Computed values

We ran PBE0-D3(BJ)//ωB97X-D3(BJ) on the vapor-phase ligand-transfer reaction Ir(acac)(CO)2 + BH3 → IrH(CO)2 + BH2OC(CH3)(CHC(CH3)(O)) (acac: acetylacetonate) (remark: not checked against measurements) and found that its ΔH of reaction at 298 K is 1.7 kJ mol⁻¹.

We ran PBE0-D3(BJ)//ωB97X-D3(BJ) on the gas-phase ligand exchange MoF6 + Al(CH3)2Cl → MoClF5 + Al(CH3)2F (remark: not checked against measurements) and found that its ΔH of reaction at 298 K is 5.3 kJ mol⁻¹.

When the formation of NbBr4 and SiH3Br from NbBr5 and SiH3 via gas-phase abstraction is calculated with PW6B95-D3(BJ)//ωB97X-D3(BJ) (remark: the same calculation in ωB97M-V missed its lab check on transition metals' reaction enthalpies), the ΔH of reaction at 298 K is -174.3 kJ mol⁻¹.

We ran optB88-vdW//PBE0-D3(BJ) on the gas-phase reaction cyclo[CH(CH2CH3)CH2CH2CH2CH2CH2] → cyclo[C(CH2CH3)CH2CH2CH2CH2CH] + H2 (remark: not checked against measurements) and found that its molar reaction enthalpy at 298 K is 98.4 kJ mol⁻¹.

We ran ωB97M(2)//PBE0-D3(BJ) on the gas-phase reaction WOF4 + SiH4 → W(O)HF3 + SiH3F (remark: not checked against measurements) and found that its enthalpy change of the reaction at 298 K is 11.0 kJ mol⁻¹.

When the gas-phase oxidative addition Ru(CH2CHCHCH2)(CO)2 + SiH4 → RuH(CH2CHCHCH2)(SiH3)(CO)2 is calculated with PBE0-D3(BJ)//ωB97X-D3(BJ) (remark: the same calculation in ωB97M-V missed its lab check on transition metals' reaction enthalpies; the bond is only partly broken in the product), the ΔH of reaction at 298 K is -112.2 kJ mol⁻¹.

We ran r2SCAN-D4//PBE0-D3(BJ) on the gas-phase reaction InCl2(OEt) → InHCl2 + MeCHO (remark: not checked against measurements) and found that its enthalpy change of the reaction at 298 K is 77.2 kJ mol⁻¹.

We ran PBE0-D3(BJ) on the gas-phase reaction Al(N(CH3)2)2(MeCp) → Al(N(CH3)2)(CH3N)(MeCp) + CH3 (remark: not checked against measurements) and found that its molar reaction enthalpy at 298 K is 335.2 kJ mol⁻¹ and its entropy change of the reaction at 298 K and 1 bar is 180 J/(mol K).